Simulation summary

Task: estimate the PET-OMat-S (machine-learned potential) result for RuPdNi2Ge4 (space group Pm, No. 6).
Answer: energy of formation -0.29 eV per atom

Task: estimate the DFT-PBEsol result for Ta3VW2N6 (space group Pmm2, No. 25) (+3% biaxial strain in the (001) plane, other dimensions held).
Answer: density of states within about 0.4 eV of the Fermi level 0.372 states/eV per atom, energy relative to the unstrained cell 49.08 meV/atom and mean in-plane stress, positive in tension 24.28 GPa

Task: estimate the PBE+D3(BJ) result for H4MgZnO4 (space group C2/m, No. 12).
Answer: volume 8.0 Å³ per atom

Task: estimate the DFT (LDA) result for HfTi2V2N5 (space group R-3m, No. 166) (-1.6% uniaxial strain along [0001]).
Answer: calculated band gap 0.00 eV

Task: estimate the DFT-PBE result for LaPd2As2 (space group I4/mmm, No. 139).
Answer: resistivity times mean free path, ρλ (along c) 13.45 10⁻¹⁶ Ω m²

Q: What does DFT-PBE give for GaAl2BSb4 (space group P3m1, No. 156)?
A: The density is 4.750 g/cm³, the mean distance to the nearest neighbour is 2.545 Å, the lattice constant a is 4.219 Å, the lattice constant c is 14.09 Å and the mean distance from the Sb site to its first shell of neighbours is 2.599 Å.

Task: estimate the DFT-PBEsol result for Ir2Sb (space group Fm-3m, No. 225).
Answer: elastic constant C44 63.92 GPa, Drude plasma energy (mean over directions) 6.795 eV, resistivity times mean free path, ρλ (mean over directions) 10.56 10⁻¹⁶ Ω m², Poisson's ratio (Hill average) 0.359, longitudinal speed of sound in a polycrystal 4.492 km/s and transverse speed of sound in a polycrystal 2.108 km/s

Q: What does PBE+D4 give for K2AuGaCl6 (space group Fm-3m, No. 225) (remark: doubtful: it includes the strain energy of another functional's geometry)?
A: The energy of formation is -1.30 eV per atom.

Q: What does SevenNet-0 (machine-learned potential) give for TeSnO4 (space group Cmmm, No. 65)?
A: The bulk modulus is 155 GPa.

Q: What does DFT-r2SCAN give for Co3Pd2Ni2 (space group R3m, No. 160) (remark: doubtful: it includes the strain energy of another functional's geometry)?
A: The energy of formation is 0.07 eV per atom.

Q: What does PBE+D3(BJ) give for WMo2VSO7 (space group Cm, No. 8)?
A: The energy of formation is -1.78 eV per atom.

Q: What does DFT-PBEsol give for HfZrN2 (space group P4/mmm) (-3% biaxial strain in the (001) plane, other dimensions held) (remark: without LO-TO splitting)?
A: The top optical phonon is 607 cm⁻¹.

Q: What does DFT-PBEsol give for Mg2Zn3O5 (space group I-4m2, No. 119) (-1.5% uniaxial strain along [001])?
A: The volume is 11.8 Å³ per atom.

Task: estimate the DFT-PBEsol result for FeCoB2 (space group Pmn2_1, No. 31) (+2% biaxial strain in the (001) plane).
Answer: volume 7.9 Å³ per atom

Q: What does PBEsol+U give for Bi2FeAlO6 (space group P4/mmm) (at 8 GPa) (remark: doubtful)?
A: The largest spin moment on one atom is 4.317 μB.

Q: What does DFT (LDA) give for Hf3RuN2 (space group Cc, No. 9)?
A: The density of states within about 0.4 eV of the Fermi level is 0.538 states/eV per atom.

Task: estimate the DFT-PBEsol result for InAl7N8 (space group Cm, No. 8) (-0.8% uniaxial strain along [100]).
Answer: longest distance from In to its first shell of neighbours 2.136 Å and mean transverse strain 0.190 %

Task: estimate the DFT-r2SCAN result for Al3As2Sb (space group P3m1, No. 156).
Answer: elastic Debye temperature 360.8 K

Q: What does DFT-PBEsol give for a 2D form of BiSbN2F2 (on the lattice of BiAsN2F2)?
A: The height between the outermost atoms is 4.939 Å.

Q: What does LDA+SOC give for LaIn3 (space group Pm-3m, No. 221) (remark: doubtful)?
A: The mean Fermi velocity is 5.757 10⁵ m/s.

Q: What does DFT-PBEsol give for AuInO2 (space group P6_3/mmc, No. 194) (remark: doubtful)?
A: The density of states within about 0.2 eV of the Fermi level is 0.065 states/eV per atom.

Task: estimate the DFT (LDA) result for W2MoCrN4 (space group P-3m1) (+1.5% uniaxial strain along [11-20]) (remark: doubtful).
Answer: volume 9.4 Å³ per atom

Task: estimate the LDA (VWN) result for NaCuInS3 (space group Imm2).
Answer: calculated band gap 0.00 eV

Q: What does MACE-MPA-0 (machine-learned potential) give for TiGa3O6 (space group R3, No. 146)?
A: The volume is 10.3 Å³ per atom.